Simulation summary

According to rev-vdW-DF2, Hg substituting for Ag in AuAgC4N4 (P2/c) (1 in 4) has a net magnetic moment of the simulation cell (spin only) of 1.001 μ_B and a highest spin moment of any atom of 0.398 μ_B.

At the HSE level, a neutral Se monovacancy (VSe) (3-fold site) in Sn4CrSe8 (R-3m) (periodic cell with 26 atoms) shows a net magnetic moment of the simulation cell (spin only) of 4.227 μ_B and a highest spin moment of any atom of 2.924 μ_B.

At the r²SCAN level, a Mo atom occupying a Rh lattice site (MoRh) in RhZnF6 (R-3) (1 in every 4 substituted) shows a net magnetic moment of the simulation cell (spin only) of 1 μ_B and a highest spin moment of any atom of 0.643 μ_B.

According to r²SCAN, a neutral Zr-on-Ni antisite (site 1 of 2) in Ni2ZrSnO6 (R3) (40-atom cell) (remark: not the ground state) has a net magnetic moment of the simulation cell (spin only) of 12 μ_B and a highest spin moment of any atom of 1.581 μ_B.

According to GGA-PBEsol, Eu substituting for La in BaLa2RuO6 (R-3) (1 in 8) has a net magnetic moment of the simulation cell (spin only) of 14.08 μ_B and a highest spin moment of any atom of 6.298 μ_B.

According to r²SCAN, C substituting for Se in rock-salt MgSe (Fm-3m) (1 in 27) has a net magnetic moment of the simulation cell (spin only) of 2 μ_B.

According to DFT-LDA, a Ca atom occupying a Tl lattice site (CaTl) (4-fold site) in ZrTl4S4 (C2/m) (1 in every 12 substituted) (remark: doubtful) has a net magnetic moment of the simulation cell (spin only) of 0.000 μ_B and a highest spin moment of any atom of 0.000 μ_B.

According to vdW-DF-C09, Bi substituting for Ti (5-fold site) in HfTi2GeO8 (Cm) (1 in 6) has a net magnetic moment of the simulation cell (spin only) of 1 μ_B and a highest spin moment of any atom of 0.212 μ_B.

At the r²SCAN+rVV10 level, a neutral O monovacancy (VO) (next to 4 Nb) in Mn3Nb6O11 (P-3m1) (periodic cell with 40 atoms) (remark: not the ground state; doubtful: the moment doesn't fit the electron count, so bands are partly filled on this k-mesh) shows a net magnetic moment of the simulation cell (spin only) of 29.88 μ_B and a highest spin moment of any atom of 4.336 μ_B.

According to r²SCAN, a neutral As monovacancy (VAs) (site 6 of 6) in Al2Ga3InAs6 (P1) (periodic cell with 24 atoms) (remark: doubtful) has a net magnetic moment of the simulation cell (spin only) of 0.333 μ_B and a highest spin moment of any atom of 0.051 μ_B.

According to HSE, a Bi atom occupying a Se lattice site (BiSe) in a sheet of Th2S2SeH2 (1 in every 4 substituted) has a net magnetic moment of the simulation cell (spin only) of 1 μ_B and a highest spin moment of any atom of 0.396 μ_B.

At the MS-PBEl level, Se substituting for Br in a sheet of Sc2O2ClBr (1 in 4) shows a net magnetic moment of the simulation cell (spin only) of 1 μ_B and a highest spin moment of any atom of 0.517 μ_B.

At the r²SCAN level, an Y atom occupying a La lattice site (YLa) in CoRu3La2 (R-3m) (1 in every 8 substituted) (remark: doubtful) shows a net magnetic moment of the simulation cell (spin only) of 3.448 μ_B.

According to r²SCAN, Ru substituting for Nb in fergusonite LuNbO4 (C2/c) (25% Ru) has a net magnetic moment of the simulation cell (spin only) of 1 μ_B and a highest spin moment of any atom of 0.542 μ_B.

According to r²SCAN+rVV10, an As atom occupying a Te lattice site (AsTe) in K2RbTeH (P4/mmm) (1 in every 8 substituted) has a net magnetic moment of the simulation cell (spin only) of 1 μ_B and a highest spin moment of any atom of 0.749 μ_B.

According to r²SCAN, I substituting for Cl in Tl2InTiCl6 (R-3) (1 in 18) has a net magnetic moment of the simulation cell (spin only) of 3 μ_B and a highest spin moment of any atom of 0.866 μ_B.

At the r²SCAN+rVV10 level, a Hg atom occupying an Al lattice site (HgAl) in AlCoF6 (R-3) (1 in every 4 substituted) (remark: doubtful: the smearing may have much effect on the result) shows a net magnetic moment of the simulation cell (spin only) of 16.81 μ_B.

According to BEEF-vdW, Cd substituting for Cu in Li5CuO4 (C2/m) (1 in 7) has a net magnetic moment of the simulation cell (spin only) of 0.999 μ_B and a highest spin moment of any atom of 0.165 μ_B.

According to r²SCAN+D3(BJ)-ATM, a Ti atom occupying a Sb lattice site (TiSb) in KB2SbO6 (R-3) (1 in every 4 substituted) has a net magnetic moment of the simulation cell (spin only) of 1 μ_B and a highest spin moment of any atom of 0.091 μ_B.

At the DFT-LDA level, Pb substituting for Ga in InMn2GaO6 (R3) (1 in 4) shows a net magnetic moment of the simulation cell (spin only) of 31 μ_B and a highest spin moment of any atom of 4.172 μ_B.

At the r²SCAN+D3(BJ) level, a neutral Ca monovacancy (VCa) in CaP2N4 (Cc) (periodic cell with 28 atoms) (remark: doubtful) shows a net magnetic moment of the simulation cell (spin only) of 0.440 μ_B and a highest spin moment of any atom of 0.203 μ_B.

At the MS-B86bl level, an In atom occupying a Sn lattice site (InSn) in chalcopyrite cadmium tin arsenide (1 in every 8 substituted) (remark: doubtful) shows a net magnetic moment of the simulation cell (spin only) of 0.496 μ_B and a highest spin moment of any atom of 0.036 μ_B.

At the r²SCAN level, a P atom occupying a Te lattice site (PTe) in Ba6S5Te (C2/m) (1 in every 4 substituted) shows a net magnetic moment of the simulation cell (spin only) of 1 μ_B and a highest spin moment of any atom of 0.715 μ_B.

According to HSE, a neutral Cs monovacancy (VCs) in CdCsCl2Br (P4/mmm) (periodic cell with 40 atoms) (remark: doubtful) has a net magnetic moment of the simulation cell (spin only) of 1 μ_B.

According to r²SCAN, a neutral Na monovacancy (VNa) (next to 3 S and 3 Se) in Nb2Na2Se3S (P3m1) (periodic cell with 32 atoms) (remark: doubtful) has a net magnetic moment of the simulation cell (spin only) of 0.497 μ_B and a highest spin moment of any atom of 0.055 μ_B.

According to mBEEF, a La atom occupying a Nd lattice site (LaNd) in NdB3O6 (neodymium metaborate) (C2/c) (1 in every 4 substituted) has a net magnetic moment of the simulation cell (spin only) of 9 μ_B and a highest spin moment of any atom of 2.702 μ_B.

According to DFT-LDA, a Sb atom occupying a Se lattice site (SbSe) (next to 4 Cd) in ordered Mg0.2Cd0.8Se (I-4) (1 in every 15 substituted) (remark: doubtful: the moment doesn't fit the electron count, so bands are partly filled on this k-mesh) has a net magnetic moment of the simulation cell (spin only) of 0.642 μ_B and a highest spin moment of any atom of 0.123 μ_B.

At the DFT-LDA level, a Sc atom occupying a Ge lattice site (ScGe) in GeS2 (germanium disulfide) (P42/nmc) (1 in every 8 substituted) (remark: doubtful) shows a net magnetic moment of the simulation cell (spin only) of 0.314 μ_B and a highest spin moment of any atom of 0.037 μ_B.

According to r²SCAN+rVV10, a neutral Ar interstitial defect (Ar_i) in CrHgF6 (R-3) (periodic cell with 32 atoms) has a net magnetic moment of the simulation cell (spin only) of 8 μ_B and a highest spin moment of any atom of 1.698 μ_B.

According to GGA-PBEsol, La substituting for Ca in CaInAlF6 (P312) (1 in 6) has a net magnetic moment of the simulation cell (spin only) of 1 μ_B and a highest spin moment of any atom of 0.084 μ_B.

At the MGGAC level, a Sn atom occupying a Ga lattice site (SnGa) in GaCuBr4 (I-4) (20% Sn doping) shows a net magnetic moment of the simulation cell (spin only) of 1.002 μ_B and a highest spin moment of any atom of 0.246 μ_B.

At the GGA-PBEsol level, a Te atom occupying a Cl lattice site (TeCl) (site 1 of 3) in CsAlCl4 (cesium tetrachloroaluminate) (Pnma) (1 in every 32 substituted) shows a net magnetic moment of the simulation cell (spin only) of 1 μ_B and a highest spin moment of any atom of 0.425 μ_B.